Calculated properties

Q: What does BLYP give for lanthanum manganese aluminum carbide (La2Mn2Al2C) (C2/m, monoclinic)?
A: The electronic DOS in a window of about ±0.2 eV centered on the Fermi energy is 0.976 states/eV per atom, the spin polarization ratio near the Fermi energy is -36.35 % and the highest spin magnetic moment among all atomic sites is 2.565 μ_B.